Calculated properties

Compound & Space group & System & Theory & Result \\
\hline
TlSr2NbO6 & P21/c, monoclinic & - & DFT-r2SCAN & effective hole mass m_h* along the direction of largest mass 3.55 m_0; vertical energy spacing from the valence band edge to the next band below 0.02 eV; minimum interband spacing to the next-higher band over near-edge electron states 0.00 eV; minimum energy spacing between the highest and second-highest valence bands near the band edge 0.00 eV; magnitude of the exchange splitting of the conduction band edge 0.00 eV; energy separation between the VBM and the opposite-spin valence band edge 0.00 eV \\
ThRu4Sb12 & Im-3, cubic & - & DFT-r2SCAN & volume per atom 24 Å3/atom \\
Pb2MoO4F2 & Aea2, orthorhombic & - & r²SCAN+rVV10 & volume per atom 15 Å3/atom \\
MgPt2Be & P4/mmm, tetragonal & - & DFT-r2SCAN & E_f -0.8 eV/atom \\
LiPdH2 & P4/mmm & - & DFT-r2SCAN & theoretical density 5.41 g/cm3; energy above the convex hull of competing phases 9 meV/atom; cohesive energy E_c 2.97 eV/atom; DOS at E_F 0.11 per eV per atom \\
SiPBr & Pmn21, orthorhombic & - & DFT-HSE06 & computed band gap 2.8 eV \\
TlIn5S6 & P21/m, monoclinic & - & derived from perturbation theory for the dielectric response (r²SCAN) & highest principal index of refraction 2.82; average Born effective charge of In 2.80 e \\
Tl2BiBr5 & Pnma, orthorhombic & - & r²SCAN+rVV10 & volume per atom 31 Å3/atom \\
Sb2O2ICl & P-1 & - & the Wannier-Mott model (on r²SCAN's masses and permittivity) & exciton binding energy in the hydrogenic Wannier model 0.274 eV; a_exc (Wannier-Mott) 6.1 angstrom \\
CeTiO4 & I41/amd & - & r²SCAN+rVV10 & theoretical density 5.00 g/cm3; energy above the convex hull of competing phases 101 meV/atom; cohesive energy E_c 6.92 eV/atom \\
Sr3NbON3 & R3m, rhombohedral & temperature: 600, bands: hse06, doping: 21 & Boltzmann transport at a constant relaxation time (r²SCAN's bands fitted to HSE06's, with spin-orbit coupling) & thermoelectric power for 10²¹ holes/cm³ at 600 K assuming a constant relaxation time 80 μV K⁻¹; conductivity effective mass m*_c at 600 K for a hole concentration of 10²¹ cm⁻³ 1.93 m_0; Fermi surface complexity factor at a hole concentration of 10²¹ cm⁻³ and 600 K 0.6; maximum p-type power factor at 600 K (τ = 10 fs) 11.6 μW/(cm K²); p-type PF_max (best axis, 600 K, τ = 10 fs) 11.9 μW/(cm K²); p-type power factor anisotropy at 600 K (best-axis peak over worst-axis value at the same doping) 1.1 \\
As2Te2Se & R-3m & temperature: 600, doping: 20 & scattering in proportion to the density of states in r²SCAN & thermoelectric power for 10²⁰ electrons/cm³ at 600 K assuming a relaxation time inversely proportional to the density of states -94 μV K⁻¹; thermoelectric power for 10²⁰ holes/cm³ at 600 K in the DOS scattering model 80 μV K⁻¹ \\